Relaxed structures from a DFT study of these cases:
- a Si vacancy with added H near the interface of Si4O5N2 on Si(001)
- a Si vacancy near the interface of Si4O5N2 on Si(001)

They can include metastable forms and reference structures, such as a clean host or a free molecule. Learned potentials proposed many of the starting structures, and made any amorphous part.

A periodic cell (H7N22O54Si153, charge +1), relaxed in r2SCAN:
236
Lattice="11.5491 0 0 0 11.5491 0 -0.5436 -0.5228 28.8671" pbc="T T T"
O 10.913 7.295 0.169
O 0.395 11.343 0.293
O 3.304 11.32 0.319
Si 10.301 11.416 0.487
Si 2.196 3.554 0.648
Si 9.297 3.844 0.566
O 5.151 6.021 0.587
Si 4.571 7.531 0.647
Si 4.946 11.249 0.619
Si 5.201 3.28 0.823
Si 9.466 7.445 1.002
Si 2.27 7.582 1.003
Si 1.845 11.344 1.11
Si 9.557 1.784 1.798
O 5.546 8.066 1.841
Si 9.547 9.578 1.949
Si 5.47 5.232 2.031
Si 1.787 5.521 2.011
Si 5.484 1.45 2.128
Si 1.833 1.82 2.222
Si 9.371 5.513 2.224
Si 5.529 9.659 2.281
Si 1.815 9.415 2.368
Si 7.582 1.711 3.248
Si 11.347 1.85 3.396
Si 7.385 5.6 3.41
Si 11.398 5.553 3.415
Si 7.613 9.646 3.379
Si 3.642 5.553 3.494
Si 11.333 9.449 3.499
Si 3.692 1.716 3.619
Si 3.683 9.56 3.731
Si 7.49 3.637 4.715
Si 7.492 7.604 4.693
Si 7.576 -0.073 4.805
Si 11.37 3.694 4.841
Si 11.349 7.492 4.797
Si 11.356 11.44 4.768
Si 3.691 3.678 4.901
Si 3.691 7.505 4.862
Si 3.634 11.441 5.042
Si 9.405 3.686 6.14
Si 9.401 7.521 6.121
Si 1.733 3.672 6.216
Si 5.64 3.661 6.194
Si 1.726 7.525 6.172
Si 5.635 7.547 6.17
Si 1.657 11.428 6.239
Si 5.653 11.419 6.207
Si 9.47 11.434 6.178
Si 5.645 5.612 7.53
Si 9.41 5.612 7.516
Si 1.698 9.467 7.518
Si 5.611 9.473 7.534
Si 9.438 9.468 7.492
Si 1.709 1.775 7.596
Si 5.62 1.761 7.576
Si 9.446 1.782 7.554
Si 1.733 5.614 7.556
Si 3.64 9.488 8.847
Si 3.669 1.756 8.892
Si 7.528 1.753 8.93
Si 11.351 1.77 8.946
Si 3.691 5.609 8.881
Si 7.53 5.613 8.928
Si 11.341 5.61 8.903
Si 7.531 9.48 8.896
Si 11.347 9.477 8.89
Si 3.647 -0.163 10.243
Si 3.678 3.669 10.245
Si 3.647 7.57 10.202
Si 11.35 7.569 10.24
Si -0.19 -0.173 10.3
Si 7.522 -0.172 10.306
Si -0.183 3.683 10.284
Si 7.521 3.672 10.266
Si 7.538 7.567 10.255
Si 5.537 -0.155 11.635
Si 1.765 3.636 11.623
Si 9.433 3.638 11.614
Si 5.594 3.669 11.612
Si 1.737 7.533 11.602
Si 5.562 7.637 11.559
Si 9.455 7.602 11.625
Si 1.768 -0.184 11.663
Si 9.443 -0.159 11.686
Si 9.482 5.61 12.84
Si 5.552 5.685 12.818
Si 1.729 5.575 12.936
Si 5.559 1.75 13.012
Si 1.868 9.42 12.981
Si 5.55 9.499 13.002
Si 1.738 1.734 13.054
Si 9.435 1.762 13.059
Si 9.44 9.489 13.073
Si 7.514 5.779 14.036
Si 3.689 5.633 14.245
Si -0.216 5.43 14.258
Si -0.189 1.693 14.44
Si 7.466 1.727 14.389
Si 3.667 1.796 14.429
Si -0.07 9.419 14.383
Si 7.463 9.643 14.51
Si 7.332 3.873 15.289
H 3.853 10.237 15.274
Si -0.127 7.369 15.52
Si 7.545 7.565 15.568
Si 3.59 3.795 15.735
Si -0.165 -0.25 15.812
Si -0.29 3.599 15.834
Si 3.75 0.008 15.945
Si 3.735 7.136 16.039
Si 7.609 -0.001 16.072
Si 9.055 3.872 16.775
Si 5.602 4.432 16.805
Si 9.491 7.102 16.788
Si 5.864 6.806 16.982
Si 1.613 6.864 16.992
Si 1.725 0.21 17.074
H 1.652 1.707 17.068
Si 1.679 4.332 17.08
Si 5.598 0.004 17.379
N 9.295 5.446 17.419
Si 9.693 -0.04 17.48
O 8.3 2.791 17.823
O 5.38 10.133 18.243
O 6.025 3.968 18.349
O 1.35 7.865 18.261
N 9.768 7.651 18.422
O 10.259 1.126 18.524
N 5.673 1.371 18.496
O 6.33 6.963 18.529
O 9.466 10.245 18.471
O 1.989 3.7 18.563
Si 6.905 2.63 18.663
Si 9.71 6.022 18.962
Si 1.849 -0.039 19.405
Si 9.386 8.951 19.44
O 11.151 5.471 19.461
N 3.567 -0.089 19.644
O 3.417 8.681 19.561
Si 4.434 9.953 19.58
Si 1.811 8.392 19.722
Si 4.546 1.335 19.844
Si 7.161 7.069 19.931
Si 10.865 1.332 20.043
N 1.045 1.499 19.982
N 7.801 8.679 20.037
Si 1.926 3.044 20.06
N 8.501 5.928 20.14
N 1.193 10.003 20.088
O 7.398 2.368 20.169
N 3.487 2.541 20.603
O 1.369 7.112 20.701
O 7.549 -0.281 20.818
Si 0.451 5.715 20.836
O 10.378 9.031 20.772
O 5.412 9.708 20.841
O 10.593 -0.002 20.905
O 10.138 2.512 20.89
O 1.328 4.308 20.981
H 6.143 6.836 20.952
Si 7.018 9.762 21.097
Si -0.108 10.207 21.205
Si 7.048 1.203 21.277
N 5.368 1.172 21.394
Si 9.024 5.651 21.754
N 10.756 5.876 22.04
H 2.894 0.546 22.114
Si 3.877 1.632 22.117
O 8.63 4.162 22.241
Si 9.264 2.68 22.276
O 8.015 1.654 22.489
O 8.103 6.715 22.554
O 7.328 9.287 22.625
O 0.524 10.399 22.692
Si 7.235 7.828 23.334
O 5.648 7.439 23.368
O 10.211 2.452 23.554
O 3.941 2.07 23.682
Si 10.968 6.168 23.733
H 1.213 4.683 23.771
O 10.811 7.752 24.077
Si 1.011 10.905 24.186
H 7.082 4.376 24.34
N 0.867 5.463 24.316
O 3.231 8.099 24.336
O 2.523 -0.063 24.379
O 9.645 5.541 24.456
O 0.071 0.574 24.662
Si 4.71 7.518 24.688
Si 3.581 1.045 24.94
Si 10.491 1.684 24.948
N 7.842 7.752 24.931
N 0.882 9.493 25.135
N 7.111 4.954 25.169
Si 8.386 6.086 25.326
Si 10.909 8.764 25.35
O 4.919 0.278 25.428
O 4.601 6.03 25.368
O 9.793 9.927 25.422
Si 2.202 8.51 25.545
O 9.203 0.934 25.584
N 5.382 8.621 25.824
O 10.982 2.813 25.981
Si 1.354 5.556 25.973
Si 7.063 8.836 26.044
N 7.275 10.557 26.023
O 3.024 1.948 26.159
Si 5.732 5.147 26.164
O 1.811 7.085 26.215
Si 8.901 11.028 26.23
O 2.481 4.475 26.399
Si 5.938 -0.077 26.658
O 10.877 7.925 26.727
O 2.964 9.387 26.657
N 5.098 3.674 26.793
N 8.872 6.155 26.949
Si 3.404 3.292 27.021
N 0.011 5.267 27.018
Si 4.457 9.104 27.173
O 6.498 1.3 27.306
Si -0.393 3.629 27.355
O 6.292 6.038 27.413
Si 10.46 6.519 27.431
O 7.456 8.384 27.561
O 9.232 11.025 27.823
Si 6.084 2.756 27.923
Si 7.624 6.796 27.949
N 5.105 10.54 27.883
O 0.73 2.83 28.189
O 4.377 7.891 28.222
O 9.903 3.611 28.344
O 7.438 3.454 28.467
H 1.206 7.31 28.517
N 3.194 2.99 28.736

A periodic cell (H7N22O54Si153, charge +1), relaxed in r2SCAN:
236
Lattice="11.5491 0 0 0 11.5491 0 -0.5436 -0.5228 28.8671" pbc="T T T"
O 10.919 7.295 0.173
O 3.295 11.336 0.327
O 0.388 11.359 0.31
Si 10.293 11.425 0.507
Si 9.305 3.845 0.574
O 5.146 6.024 0.603
Si 4.938 11.255 0.624
Si 2.199 3.555 0.654
Si 4.566 7.535 0.657
Si 5.198 3.281 0.833
Si 9.471 7.448 1.009
Si 2.264 7.59 1.016
Si 1.838 11.358 1.127
Si 9.549 1.795 1.824
O 5.531 8.072 1.856
Si 5.461 5.235 2.049
Si 1.782 5.527 2.025
Si 9.536 9.584 1.962
Si 5.47 1.456 2.147
Si 1.821 1.834 2.244
Si 9.37 5.518 2.238
Si 5.514 9.667 2.291
Si 1.802 9.425 2.379
Si 7.564 1.726 3.274
Si 11.334 1.873 3.429
Si 7.378 5.605 3.432
Si 11.39 5.566 3.44
Si 7.596 9.655 3.391
Si 3.631 5.565 3.514
Si 11.32 9.466 3.516
Si 3.678 1.732 3.642
Si 3.666 9.574 3.744
Si 7.47 7.618 4.713
Si 7.549 -0.065 4.822
Si 7.467 3.648 4.757
Si 11.329 7.512 4.819
Si 11.332 11.456 4.793
Si 3.666 3.694 4.93
Si 11.345 3.719 4.887
Si 3.669 7.522 4.881
Si 3.605 11.454 5.059
Si 9.377 7.549 6.145
Si 9.437 -0.104 6.197
Si 5.605 3.681 6.237
Si 9.375 3.707 6.201
Si 1.704 7.551 6.196
Si 5.607 7.568 6.194
Si 5.62 11.43 6.226
Si 1.631 -0.103 6.266
Si 1.715 3.695 6.262
Si 9.4 9.492 7.529
Si 1.684 1.787 7.635
Si 5.577 1.765 7.605
Si 9.425 1.776 7.596
Si 5.596 5.644 7.568
Si 1.701 5.652 7.594
Si 9.348 5.66 7.563
Si 1.668 9.49 7.552
Si 5.569 9.494 7.565
Si 3.634 1.747 8.947
Si 7.489 1.789 8.945
Si 11.292 5.618 8.919
Si 3.651 5.665 8.941
Si 3.602 9.512 8.894
Si 7.484 9.527 8.928
Si 11.313 9.487 8.921
Si 11.336 1.728 8.999
Si 7.454 5.711 8.993
Si 3.626 -0.172 10.337
Si 7.498 -0.12 10.329
Si 3.633 3.692 10.255
Si 7.479 3.73 10.253
Si 11.306 3.673 10.279
Si 3.575 7.631 10.3
Si 11.262 7.573 10.252
Si 7.379 7.683 10.369
Si -0.149 11.332 10.405
Si 1.699 3.55 11.593
Si 9.375 3.664 11.613
Si 5.563 3.808 11.591
Si 1.614 7.476 11.626
Si 9.361 7.633 11.629
Si 9.424 -0.122 11.689
Si 5.547 -0.04 11.684
Si 5.404 7.897 11.776
Si 1.811 11.216 11.849
Si 9.388 5.637 12.837
Si 5.453 5.821 12.809
Si 1.634 5.476 12.871
Si 5.557 1.909 12.975
Si 1.74 1.691 13.079
Si 9.425 1.794 13.069
Si 9.358 9.526 13.052
Si 1.767 9.163 13.268
Si 5.388 9.914 13.411
Si 7.412 5.839 14.036
Si 11.248 5.41 14.222
Si 3.566 5.719 14.177
Si 7.452 1.779 14.379
Si 3.698 1.866 14.406
Si 11.269 9.399 14.398
Si -0.195 1.689 14.454
Si 7.498 9.783 14.526
Si 2.982 7.805 15.101
Si 7.281 3.924 15.294
Si 4.026 -0.204 15.505
Si 11.205 7.343 15.489
Si 7.481 7.677 15.536
Si 3.528 3.893 15.682
H 4.164 8.471 15.738
Si -0.126 -0.267 15.808
Si 11.23 3.607 15.827
Si 7.708 0.061 16.083
Si 1.957 -0.034 16.84
H 2.081 1.471 16.827
Si 9.024 3.871 16.752
Si 5.52 4.382 16.814
Si 1.514 6.931 16.797
Si 9.364 7.076 16.807
Si 1.646 4.41 17.024
Si 6.108 6.635 17.02
Si 5.655 -0.065 17.268
N 9.211 5.428 17.448
Si 9.748 -0.041 17.474
O 8.259 2.758 17.752
O 1.415 7.886 18.129
O 5.394 10.086 18.154
O 5.96 3.901 18.346
N 5.66 1.306 18.404
N 9.757 7.629 18.413
O 10.237 1.141 18.519
O 2.002 3.737 18.486
O 9.49 10.237 18.456
Si 6.878 2.572 18.6
O 6.493 6.841 18.55
Si 9.722 5.999 18.962
Si 1.895 -0.095 19.249
O 11.161 5.435 19.43
Si 9.42 8.947 19.431
O 3.458 8.637 19.497
Si 4.464 9.917 19.506
N 3.594 -0.133 19.578
Si 1.843 8.361 19.611
Si 4.557 1.288 19.776
N 1.089 1.462 19.815
Si 10.913 1.318 20.003
Si 1.957 3.025 19.957
Si 7.242 7.048 19.996
N 7.843 8.666 20.047
N 1.222 9.976 19.985
O 7.401 2.319 20.098
N 8.555 5.909 20.179
N 3.508 2.51 20.523
O 1.393 7.081 20.589
O 10.429 9.021 20.746
O 7.578 -0.302 20.804
Si 0.485 5.684 20.79
O 5.441 9.688 20.773
O 10.671 -0.012 20.878
O 10.201 2.489 20.882
O 1.352 4.266 20.917
H 6.166 6.845 20.961
Si 7.035 9.749 21.084
Si 7.064 1.184 21.234
Si -0.033 10.19 21.153
N 5.38 1.142 21.332
Si 9.081 5.636 21.783
N 10.817 5.865 22.033
H 2.89 0.54 22.056
Si 3.889 1.612 22.055
O 8.68 4.143 22.24
Si 9.304 2.656 22.256
O 8.033 1.651 22.438
O 8.135 6.709 22.555
O 7.319 9.274 22.617
O 0.61 10.369 22.639
Si 7.252 7.816 23.336
O 5.668 7.417 23.374
O 10.225 2.426 23.549
O 3.97 2.045 23.625
Si 11.007 6.166 23.731
H 1.241 4.674 23.786
O 10.833 7.748 24.075
Si 1.047 10.886 24.149
H 7.103 4.364 24.35
N 0.896 5.458 24.326
O 3.25 8.084 24.337
O 2.552 -0.068 24.354
O 9.667 5.544 24.438
O 0.085 0.543 24.616
Si 4.728 7.504 24.695
Si 3.609 1.046 24.907
Si 10.52 1.66 24.941
N 7.86 7.75 24.931
N 0.903 9.485 25.116
N 7.133 4.951 25.172
Si 8.41 6.083 25.322
O 4.942 0.285 25.422
O 4.62 6.018 25.374
Si 10.93 8.76 25.351
O 9.809 9.916 25.441
Si 2.219 8.502 25.542
O 9.233 0.92 25.59
N 5.397 8.614 25.829
O 11.02 2.788 25.974
Si 1.37 5.551 25.986
Si 7.077 8.833 26.045
N 7.287 10.555 26.028
O 3.046 1.961 26.118
Si 5.753 5.138 26.171
O 1.828 7.082 26.223
Si 8.915 11.021 26.244
O 2.497 4.475 26.413
Si 5.947 -0.077 26.662
O 10.904 7.915 26.725
O 2.977 9.383 26.652
N 5.114 3.668 26.801
N 8.891 6.154 26.946
Si 3.418 3.284 27.018
N 0.019 5.255 27.02
Si 4.468 9.1 27.178
O 6.508 1.297 27.318
Si -0.386 3.613 27.352
O 6.308 6.032 27.42
Si 10.476 6.514 27.436
O 7.474 8.38 27.56
O 9.229 11.03 27.839
Si 6.091 2.752 27.94
Si 7.641 6.792 27.95
N 5.105 10.543 27.887
O 0.731 2.823 28.199
O 4.383 7.888 28.228
O 9.898 3.59 28.327
O 7.438 3.458 28.486
H 1.202 7.316 28.529
N 3.196 2.979 28.733

A periodic cell (H7N22O54Si153, net moment 1 μB), relaxed in r2SCAN:
236
Lattice="11.5491 0 0 0 11.5491 0 -0.5436 -0.5228 28.8671" pbc="T T T"
O 10.923 7.294 0.171
O 3.295 11.331 0.325
O 0.389 11.355 0.308
Si 10.294 11.422 0.507
Si 9.31 3.842 0.573
O 5.144 6.021 0.601
Si 4.939 11.252 0.624
Si 2.201 3.552 0.65
Si 4.567 7.533 0.655
Si 5.201 3.278 0.832
Si 9.475 7.446 1.009
Si 2.265 7.587 1.017
Si 1.839 11.354 1.127
Si 9.551 1.792 1.824
O 5.537 8.071 1.85
Si 5.461 5.232 2.048
Si 1.783 5.522 2.023
Si 9.538 9.581 1.963
Si 5.47 1.453 2.146
Si 1.822 1.832 2.241
Si 9.372 5.515 2.236
Si 5.515 9.664 2.291
Si 1.803 9.423 2.38
Si 7.564 1.722 3.275
Si 11.335 1.869 3.43
Si 7.379 5.6 3.431
Si 11.391 5.561 3.441
Si 7.597 9.651 3.393
Si 3.632 5.56 3.515
Si 11.321 9.462 3.518
Si 3.677 1.728 3.642
Si 3.667 9.569 3.745
Si 7.47 7.612 4.715
Si 7.549 -0.069 4.824
Si 7.466 3.644 4.758
Si 11.329 7.508 4.821
Si 11.333 11.452 4.796
Si 3.665 3.689 4.932
Si 11.345 3.715 4.888
Si 3.669 7.517 4.882
Si 3.605 11.449 5.059
Si 9.377 7.543 6.147
Si 9.437 -0.108 6.2
Si 5.604 3.676 6.24
Si 9.374 3.702 6.201
Si 1.704 7.546 6.199
Si 5.607 7.562 6.197
Si 5.62 11.426 6.229
Si 1.633 -0.108 6.269
Si 1.714 3.689 6.265
Si 9.398 9.487 7.531
Si 1.682 1.781 7.64
Si 5.576 1.76 7.609
Si 9.424 1.772 7.599
Si 1.699 5.646 7.598
Si 5.595 5.639 7.573
Si 9.345 5.653 7.564
Si 1.668 9.484 7.555
Si 5.569 9.489 7.568
Si 7.489 1.785 8.95
Si 11.287 5.611 8.92
Si 3.649 5.66 8.946
Si 3.602 9.505 8.898
Si 7.483 9.521 8.932
Si 11.312 9.48 8.922
Si 3.633 1.742 8.954
Si 11.333 1.721 9.005
Si 7.453 5.707 8.998
Si 3.625 -0.178 10.342
Si 7.496 -0.125 10.334
Si 3.634 3.688 10.262
Si 7.48 3.726 10.26
Si 11.304 3.667 10.284
Si 3.574 7.625 10.306
Si 11.253 7.564 10.251
Si 7.374 7.678 10.376
Si -0.155 11.323 10.408
Si 1.699 3.551 11.6
Si 9.376 3.662 11.622
Si 5.564 3.807 11.598
Si 1.604 7.47 11.62
Si 9.357 7.626 11.636
Si 9.419 -0.138 11.698
Si 5.546 -0.044 11.689
Si 5.401 7.892 11.786
Si 1.803 11.208 11.85
Si 9.376 5.634 12.849
Si 5.465 5.817 12.823
Si 1.637 5.479 12.881
Si 5.564 1.905 12.98
Si 1.744 1.685 13.08
Si 9.425 1.782 13.067
Si 9.332 9.512 13.069
Si 1.751 9.156 13.261
Si 5.404 9.914 13.419
Si 7.415 5.846 14.067
Si 11.247 5.419 14.225
Si 3.573 5.72 14.186
Si 7.462 1.78 14.382
Si 3.701 1.878 14.408
Si 11.254 9.386 14.393
Si -0.192 1.69 14.452
Si 7.484 9.702 14.569
Si 2.972 7.822 15.081
Si 7.268 3.917 15.293
Si 4.03 -0.199 15.495
Si 11.179 7.342 15.508
Si 7.368 7.615 15.634
Si 3.567 3.897 15.702
H 4.119 8.559 15.68
Si -0.129 -0.273 15.798
Si 11.232 3.611 15.825
Si 7.705 0.04 16.066
Si 9.019 3.875 16.741
Si 1.958 -0.034 16.825
H 2.075 1.471 16.817
Si 5.555 4.473 16.815
Si 1.514 6.938 16.779
Si 9.315 7.077 16.801
Si 1.661 4.414 17.005
Si 5.744 6.809 17.113
Si 5.66 -0.057 17.261
N 9.225 5.423 17.444
Si 9.742 -0.045 17.465
O 8.268 2.751 17.744
O 1.435 7.888 18.121
O 5.399 10.103 18.161
O 5.978 3.924 18.339
N 5.659 1.319 18.394
N 9.762 7.631 18.408
O 10.241 1.137 18.512
O 1.998 3.748 18.481
O 9.494 10.241 18.46
Si 6.879 2.591 18.582
O 6.485 6.832 18.568
Si 9.726 6.003 18.951
Si 1.898 -0.089 19.235
O 11.166 5.438 19.43
Si 9.42 8.942 19.423
O 3.462 8.649 19.516
Si 4.469 9.927 19.509
N 3.594 -0.124 19.578
Si 1.849 8.366 19.602
Si 4.56 1.299 19.761
N 1.092 1.469 19.807
Si 1.958 3.034 19.945
Si 10.917 1.32 19.991
Si 7.234 7.044 19.974
N 7.847 8.666 20.048
N 1.222 9.981 19.975
O 7.402 2.322 20.083
N 8.567 5.918 20.179
N 3.508 2.517 20.517
O 1.397 7.089 20.588
O 10.431 9.025 20.744
O 7.583 -0.3 20.808
Si 0.491 5.69 20.781
O 5.444 9.7 20.779
O 10.679 -0.003 20.88
O 10.205 2.492 20.874
O 1.36 4.273 20.918
H 6.207 6.847 20.997
Si 7.042 9.747 21.078
Si -0.032 10.192 21.14
Si 7.066 1.19 21.217
N 5.382 1.15 21.323
Si 9.091 5.64 21.77
Si 3.891 1.616 22.04
N 10.827 5.865 22.034
H 2.891 0.546 22.053
Si 9.307 2.658 22.244
O 8.695 4.148 22.244
O 8.031 1.66 22.427
O 8.16 6.699 22.583
O 7.323 9.271 22.616
O 0.612 10.366 22.634
Si 7.263 7.814 23.329
O 5.678 7.411 23.378
O 10.226 2.417 23.541
O 3.974 2.044 23.617
Si 11.013 6.163 23.727
H 1.303 4.727 23.756
O 10.833 7.746 24.074
Si 1.049 10.882 24.139
H 7.108 4.375 24.342
N 0.904 5.46 24.327
O 3.256 8.078 24.337
O 2.554 -0.069 24.351
O 9.688 5.539 24.459
O 0.088 0.538 24.618
Si 4.736 7.501 24.693
Si 3.612 1.046 24.896
Si 10.522 1.657 24.932
N 7.865 7.752 24.931
N 0.908 9.482 25.111
N 7.141 4.951 25.172
Si 8.419 6.086 25.319
Si 10.934 8.757 25.347
O 4.943 0.284 25.419
O 4.627 6.016 25.376
O 9.814 9.914 25.444
Si 2.223 8.499 25.54
O 9.236 0.918 25.588
N 5.4 8.612 25.829
O 11.018 2.785 25.969
Si 1.375 5.551 25.984
Si 7.081 8.831 26.043
N 7.29 10.554 26.028
O 3.052 1.962 26.11
Si 5.761 5.137 26.171
O 1.835 7.081 26.229
Si 8.919 11.019 26.243
O 2.503 4.475 26.414
O 2.981 9.384 26.648
Si 5.948 -0.08 26.66
O 10.909 7.915 26.724
N 5.12 3.667 26.799
N 8.893 6.156 26.947
Si 3.424 3.282 27.015
N 0.023 5.254 27.017
Si 4.471 9.098 27.176
O 6.509 1.294 27.317
Si -0.384 3.611 27.345
O 6.312 6.029 27.422
Si 10.48 6.514 27.434
O 7.473 8.38 27.561
O 9.23 11.029 27.839
Si 6.094 2.749 27.939
N 5.107 10.54 27.885
Si 7.645 6.792 27.95
O 0.735 2.822 28.192
O 4.381 7.885 28.224
O 9.903 3.588 28.325
O 7.444 3.452 28.482
H 1.206 7.312 28.529
N 3.199 2.975 28.729

A periodic cell (H7N22O54Si153, net moment 1 μB), relaxed in r2SCAN:
236
Lattice="11.5491 0 0 0 11.5491 0 -0.5436 -0.5228 28.8671" pbc="T T T"
O 10.913 7.295 0.165
O 0.395 11.347 0.293
O 3.303 11.321 0.317
Si 10.3 11.417 0.492
Si 9.298 3.843 0.565
O 5.144 6.022 0.584
Si 4.568 7.534 0.646
Si 4.945 11.249 0.621
Si 2.196 3.557 0.652
Si 5.199 3.281 0.824
Si 9.467 7.448 1.003
Si 2.268 7.587 1.006
Si 1.845 11.348 1.113
Si 9.557 1.786 1.802
O 5.548 8.068 1.835
Si 5.468 5.236 2.03
Si 1.788 5.525 2.013
Si 9.548 9.58 1.954
Si 5.482 1.452 2.129
Si 1.834 1.823 2.225
Si 9.373 5.515 2.223
Si 5.529 9.66 2.281
Si 1.814 9.421 2.372
Si 7.579 1.715 3.251
Si 11.349 1.854 3.4
Si 7.383 5.604 3.408
Si 11.399 5.558 3.417
Si 7.612 9.65 3.382
Si 3.644 5.557 3.497
Si 11.333 9.453 3.506
Si 3.693 1.719 3.623
Si 3.683 9.563 3.734
Si 7.486 3.644 4.715
Si 7.491 7.608 4.695
Si 7.576 -0.068 4.81
Si 11.371 3.699 4.843
Si 11.348 7.496 4.803
Si 11.356 11.445 4.775
Si 3.691 3.682 4.905
Si 3.691 7.509 4.866
Si 3.635 11.444 5.046
Si 9.402 3.695 6.136
Si 9.399 7.528 6.126
Si 9.469 -0.108 6.184
Si 1.735 3.678 6.222
Si 5.639 3.667 6.2
Si 1.727 7.529 6.177
Si 5.634 7.551 6.176
Si 1.659 11.433 6.246
Si 5.652 11.424 6.214
Si 5.644 5.619 7.538
Si 9.407 5.616 7.517
Si 1.698 9.471 7.525
Si 5.611 9.478 7.542
Si 9.434 9.475 7.499
Si 1.711 1.781 7.603
Si 5.619 1.767 7.583
Si 9.441 1.798 7.553
Si 1.733 5.62 7.564
Si 3.67 1.759 8.904
Si 7.529 1.762 8.934
Si 11.345 1.787 8.942
Si 3.69 5.62 8.895
Si 7.531 5.619 8.933
Si 11.336 5.618 8.904
Si 3.64 9.492 8.857
Si 7.53 9.485 8.904
Si 11.345 9.482 8.893
Si 3.649 7.581 10.224
Si 11.349 7.572 10.245
Si 3.647 -0.161 10.257
Si 7.517 -0.161 10.309
Si 11.348 -0.154 10.287
Si -0.182 3.696 10.291
Si 3.678 3.675 10.257
Si 7.516 3.681 10.275
Si 7.532 7.57 10.264
Si 1.745 -0.155 11.648
Si 5.543 -0.154 11.647
Si 9.432 3.643 11.618
Si 1.767 3.661 11.637
Si 5.591 3.685 11.629
Si 1.729 7.538 11.61
Si 5.57 7.637 11.58
Si 9.453 7.599 11.63
Si 9.443 -0.162 11.683
Si 9.476 5.61 12.85
Si 5.53 5.694 12.854
Si 5.559 1.756 13.017
Si 1.752 5.594 12.965
Si 1.77 9.456 12.952
Si 5.606 9.505 13.023
Si 1.741 1.752 13.055
Si 9.439 1.755 13.054
Si 9.432 9.487 13.08
Si 7.51 5.77 14.051
Si -0.214 5.435 14.256
Si 3.689 5.712 14.32
Si -0.187 1.702 14.439
Si 7.477 1.719 14.382
Si 3.669 1.836 14.436
Si -0.109 9.409 14.389
Si 7.491 9.614 14.523
H 3.833 10.268 15.187
Si 7.333 3.849 15.295
Si -0.11 7.361 15.535
Si 7.521 7.541 15.603
Si 3.604 3.83 15.742
Si -0.171 -0.249 15.805
Si -0.266 3.603 15.84
Si 3.745 0.015 15.911
Si 3.746 7.405 15.978
Si 7.614 -0.016 16.063
Si 9.07 3.859 16.763
Si 5.628 4.427 16.809
Si 9.493 7.09 16.779
Si 5.798 6.774 16.984
Si 1.675 6.869 16.968
Si 1.728 0.198 17.059
H 1.652 1.694 17.077
Si 1.693 4.361 17.084
Si 5.595 -0.011 17.355
N 9.296 5.432 17.417
Si 9.692 -0.047 17.476
O 8.316 2.771 17.814
O 5.374 10.125 18.23
O 1.349 7.841 18.26
O 6.043 3.953 18.363
N 9.773 7.636 18.421
O 10.26 1.111 18.531
N 5.678 1.353 18.484
O 6.301 6.953 18.535
O 9.474 10.235 18.469
Si 6.918 2.612 18.647
O 1.99 3.694 18.564
Si 9.709 6.009 18.954
Si 1.85 -0.05 19.389
Si 9.389 8.937 19.431
O 11.143 5.449 19.468
N 3.568 -0.098 19.639
O 3.416 8.671 19.568
Si 4.433 9.942 19.566
Si 1.809 8.376 19.708
Si 4.551 1.324 19.828
Si 7.151 7.057 19.912
Si 10.87 1.321 20.042
N 1.049 1.487 19.981
N 7.803 8.665 20.028
Si 1.928 3.036 20.051
N 8.498 5.92 20.136
N 1.192 9.992 20.079
O 7.414 2.34 20.155
N 3.49 2.528 20.598
O 1.365 7.103 20.704
O 7.558 -0.298 20.82
Si 0.451 5.704 20.83
O 10.375 9.023 20.772
O 5.414 9.701 20.829
O 10.598 -0.008 20.915
O 10.146 2.502 20.894
O 1.331 4.297 20.986
H 6.157 6.831 20.961
Si 7.019 9.746 21.083
Si -0.105 10.196 21.194
Si 7.054 1.188 21.265
N 5.374 1.162 21.383
Si 9.022 5.642 21.743
N 10.754 5.866 22.04
H 2.905 0.527 22.112
Si 3.882 1.618 22.102
O 8.629 4.153 22.239
Si 9.262 2.671 22.27
O 8.014 1.644 22.484
O 8.107 6.694 22.568
O 7.324 9.272 22.616
O 0.53 10.381 22.686
Si 7.235 7.816 23.326
O 5.646 7.428 23.37
O 10.2 2.451 23.559
O 3.942 2.061 23.671
H 1.253 4.721 23.746
Si 10.964 6.162 23.727
O 10.804 7.747 24.075
Si 1.009 10.895 24.175
H 7.079 4.379 24.339
N 0.866 5.463 24.315
O 3.229 8.093 24.337
O 2.519 -0.067 24.38
O 9.651 5.535 24.468
O 0.063 0.562 24.648
Si 4.709 7.514 24.688
Si 3.58 1.042 24.931
Si 10.492 1.678 24.944
N 7.839 7.749 24.928
N 0.88 9.487 25.133
N 7.111 4.952 25.17
Si 8.386 6.085 25.324
Si 10.906 8.759 25.346
O 4.917 0.275 25.426
O 4.601 6.028 25.372
O 9.791 9.922 25.425
Si 2.199 8.505 25.545
O 9.207 0.931 25.593
N 5.38 8.621 25.822
O 10.996 2.799 25.98
Si 1.353 5.553 25.97
Si 7.061 8.834 26.039
N 7.274 10.556 26.022
O 3.026 1.948 26.151
Si 5.733 5.145 26.166
O 1.813 7.081 26.22
Si 8.901 11.024 26.234
O 2.48 4.473 26.398
Si 5.936 -0.078 26.656
O 10.877 7.921 26.724
O 2.962 9.386 26.654
N 5.097 3.673 26.793
N 8.87 6.156 26.949
Si 3.403 3.289 27.019
N 0.008 5.263 27.014
Si 4.456 9.104 27.172
O 6.495 1.3 27.304
Si -0.393 3.623 27.352
O 6.292 6.036 27.416
Si 10.459 6.516 27.428
O 7.453 8.384 27.557
O 9.228 11.019 27.827
Si 6.081 2.755 27.926
N 5.103 10.54 27.882
Si 7.624 6.797 27.95
O 0.728 2.832 28.194
O 4.374 7.889 28.217
O 9.897 3.603 28.331
O 7.436 3.452 28.468
H 1.204 7.314 28.52
N 3.192 2.989 28.734
